Within r2SCAN, the oxygen vacancy complexed with 2 F in the vicinity of the interface of amorphous Al2O3 with bixbyite-type In2O3(001) (in the amorphous Al2O3, 5.2 Å away from interface 1) (remark: one site in one model; a nearby site is lower; a lower state of another sort isn't counted; a lower structure may be missing; not checked against measurements) is found to have a binding energy (positive if bound) relative to 2 separate atoms of interstitial F 5.2 Å into the amorphous Al2O3 (Fermi level at the VBM of bixbyite In2O3) of 3.61 eV, a binding energy (positive if bound) relative to 2 separate atoms of interstitial F 5.2 Å into the amorphous Al2O3 (Fermi level at mid-gap of bixbyite In2O3) of 3.61 eV and a binding energy (positive if bound) relative to 2 separate atoms of interstitial F 5.2 Å into the amorphous Al2O3 (Fermi level at the CBM of bixbyite In2O3) of 3.61 eV.